First-principles data

PBE0-D3(BJ) on r2SCAN+rVV10 geometries predicts that the reaction Si-O + H2 → Si-H + H-O of one molecule with one Si-O bond in ZrSiO4 (amorphous) (one typical bond, r(Si–O) = 1.67 Å, CN(attacked Si) = 4 O, CN(leaving O) = 1 Si + 2 Zr, θ at O = 126°, 129° relative to the bond) (remark: barely checked against measurements; a learned potential made the glass; probably about 0.2 eV too low, to judge by coupled cluster on molecules; the search is unsure in glasses with a metal; includes the molecule's move from another atom, where it may react more easily) has an activation energy E_a from the lowest-energy pre-reaction state at the bond of 2.36 eV.